PBEsol gives HfZnN$_2$ (R-3m, No. 166) (remark: doubtful: two programs disagree under PBEsol) a static dielectric constant of 27.6.
r2SCAN predicts that ordered Cs$_{0.5}$Rb$_{0.5}$BrF (I4mm, No. 107) has a static dielectric constant of 8.5.
r2SCAN gives AgNaC$_2$N$_2$ (R-3m, No. 166) a static dielectric constant of 4.7.
PBEsol predicts that Sr4As2BrI (R-3m) has a static dielectric constant of 12.6.